Calculations on the 193Ir Mössbauer spectrum of orthorhombic Al2IrMg in Cmcm with DFT-r2SCAN yield a quadrupole splitting (Ir) of -0.60 mm/s, a field gradient Vzz (Ir) of -3.49 ×10²¹ V/m² and a field gradient's asymmetry (Ir) of 0.83.